First-principles data

In the lab, Ag (Fm-3m) shows a work function of 4.74 eV. When the (0001) surface of 4H-Ag (16.4 Å film) is calculated with GGA-PBEsol (remark: doubtful), the work function Φ is 4.51 eV.